DFT results

When Pb4TeSSe2 in I4/mmm is calculated with revPBE (remark: doubtful: the cell and its end members may not have kept one structure), the enthalpy of mixing ΔH$_{mix}$ from the P4/mmm end members Pb$_2$SSe and Pb$_2$TeSe is 6.981 meV per atom.